With r2SCANh, we obtain for PbCu$_3$InS$_4$ in Ama2, no. 40 an onset of strong absorption (10 per μm) of 2.373 eV, a reflectance at 589 nm of 31.55 %, a refractive index at 589 nm of 3.545, an extinction coefficient at 589 nm of 0.243, a refractive index at 193 nm of 2.357 and an extinction coefficient at 193 nm of 2.007.
Calculations on beta-tellurium dioxide in Pbca, no. 61 with rev-vdW-DF2 yield a mean electron mass of 0.50 m_e.
With HSE06 hybrid DFT, we obtain for SnO2 in Ama2 an onset of strong absorption (10 per μm) of 4.362 eV, a reflectance at 589 nm of 5.927 %, a refractive index at 589 nm of 1.644, an extinction coefficient at 589 nm of 0.000, a refractive index at 193 nm of 1.328 and an extinction coefficient at 193 nm of 0.558. As measured, SnO2 (P42/mnm) has a refractive index of 1.997 (at 589 nm).
With r2SCAN meta-GGA, we obtain for IrPd$_3$Ni in Cm, no. 8 a net moment of 0.5 μB/atom.